First-principles data

crystal	symmetry	case	functional	surface formation energy [J m-2]
intermetallic Ba$_8$Ca(100) slab	I4/mmm	12.8 Å film	DFT (r2SCAN)	0.39